Simulation summary

compound	space group	case	method	remark	result	expt.
Cu2Al3	P-3m1	Ta substituting for Al (6-fold site), 1 in 27	r2SCAN+SOC	doubtful: it includes the strain energy of another functional's geometry	substitution energy 2.07 eV	-
Sn3Cu2Ag	R-3c	-	r2SCAN	-	calculated density 8.116 g cm⁻³; mean nearest-neighbor separation 2.623 Å; a 7.335 Å; unit-cell parameter c 15.57 Å; mean interatomic distance between copper and its 8 nearest neighbouring atoms 2.708 Å; mean interatomic distance between silver and its 8 nearest neighbouring atoms 2.760 Å	-
Ta3In	Pm-3n	neutral V(Ta), 32-atom host supercell, Ta-rich regime	PET-MAD-S 1.6 (machine-learned potential)	-	defect formation enthalpy ΔHf 2.46 eV	-
Sc3O	R-3c	-	MACE-MPA-0 (machine-learned potential)	-	elastic stiffness constant C44 52.25 GPa; νH 0.263; polycrystalline longitudinal sound velocity 6.719 km/s; polycrystalline transverse sound velocity 3.811 km/s; Debye temperature ΘD from the average sound velocity 483.4 K	-
(001) Y2GaTe surface	Cmcm	6.2 Å slab	PBEsol	-	DOS within ~0.2 eV of EF 1.032 states/eV per atom	-
TiCoAl	I4mm	Zr(Ti), 1 in every 9 substituted	PBEsol	-	DOS within ~0.4 eV of EF 0.937 states/eV per atom	-
LiMn3S4F2	P-3m1	Cl(S) (3-fold site), 1 in every 12 substituted	HSE06	doubtful: it includes the strain energy of another functional's geometry	substitution energy -0.68 eV	-
(100) Ti2WB2 surface	P4/mbm	6.0 Å slab	PET-OMat-S (machine-learned potential)	-	specific surface energy 3.24 J/m^2	-
(11-20) SnSi8C surface	R3m	5.6 Å slab	LDA	doubtful: it includes the strain energy of another functional's geometry	specific surface energy 0.98 J/m^2	-
Sn3Se2S4	P-1	sheet, 2 layers	rev-vdW-DF2	doubtful	conduction-band effective mass 0.36 m_e	-
Ta2MoN3	Pmc21	-	PBEsol	-	volume per atom 11.0 Å3/atom	-
(100) TaPd3 surface	P21/m	9.5 Å slab	PET-MAD-S 1.6 (machine-learned potential)	-	specific surface energy 1.93 J/m^2	-
Ti2TaSn	P4/mmm	neutral V(Ti), 32-atom supercell, elemental reference states	PBEsol	-	defect formation enthalpy ΔHf 2.81 eV	-
PtAg4	I4/m	-	PET-OMat-S (machine-learned potential)	-	bulk elastic modulus 110 GPa	-
NbPt7	C2/m	neutral Nb(Pt) (next to 12 Pt), 32-atom host supercell, Pt-rich regime	optB88-vdW	doubtful: it includes the strain energy of another functional's geometry	defect formation enthalpy ΔHf 0.73 eV	-
orthorhombic LaYO3	Pnma	(001) surface, 8.8 Å film	HISS	doubtful: it includes the strain energy of another functional's geometry	specific surface energy 1.25 J/m^2	-
Cu2ZnGeS3Te	Cm	neutral Zn(Te), 32-atom supercell, elemental reference states	r2SCAN	-	defect formation enthalpy ΔHf 1.71 eV	-
NaAgGa2Se4	I-4	-	MACE-MPA-0 (machine-learned potential)	-	bulk elastic modulus 38 GPa	-
(001) AgCu surface	P4/nmm	14.0 Å slab	EAM (force field)	-	specific surface energy 0.93 J/m^2	-
(010) LaTaN2O surface	Pbcm	11.2 Å slab	TM	-	ionization potential (IP) 5.16 eV	-
In3SeF7	P3m1	-	r2SCAN+D3(BJ)	doubtful	mh* (harmonic average over directions) 2.533 m_e	-
In5As3Sb2	C2/m	neutral H interstitial, 30-atom cell	r2SCAN	-	DOS within ~0.4 eV of EF 0.449 states/eV per atom	-
RuCoCu2	P4/mmm	Pt substituting for Co, 1 in 9	r2SCAN	doubtful	substitution energy -0.61 eV	-
CsFe2SbP	Cmcm	-	PBEsol	doubtful: the cell and its end members may not have kept one structure	energy relative to the composition-weighted average of CsFe2P2 and CsFe2Sb2 in their I4/mmm forms 62.50 meV/atom	-
Mg2HfZr3In2	Fmmm	-	HSE06	-	volume per atom 21.7 Å3/atom	-
BaIn2Ir4Sn4	I-42m	(100) surface, 10.6 Å film	r2SCAN	-	specific surface energy 1.66 J/m^2	-
(11-20) VHf2TaC4 surface	R-3m	7.9 Å slab	HLE17	-	work function φ 4.35 eV	-
PdCuSn	I4/mmm	(001) surface, 20.3 Å film	optB86b-vdW	-	work function φ 4.62 eV	-
UAs	Pm-3m	(110) surface, 7.3 Å film	LDA	-	total magnetic moment per atom 1.25 μB per atom	-
La2SiO5	P21/c	Ti(La) (8-fold site), 1 in every 8 substituted	DD-PBE0	-	calculated widest band gap in the vicinity of the Fermi level 4.645 eV; calculated HOMO-LUMO gap 4.645 eV; total spin magnetic moment of the cell 1 μB; largest local magnetic moment (spin contribution) 0.750 μB	La2SiO5 (P21/c): optical gap 4.94 eV (undoped, indirect Tauc plot, diffuse reflectance)
TiTaNbRh	F-43m	-	MACE-MPA-0 (machine-learned potential)	-	polycrystalline longitudinal sound velocity 5.558 km/s; polycrystalline transverse sound velocity 2.469 km/s; Debye temperature ΘD from the average sound velocity 325.9 K	-
ScRh2PtB	P4/mmm	-	r2SCAN	-	DOS within ~0.4 eV of EF 0.142 states/eV per atom	-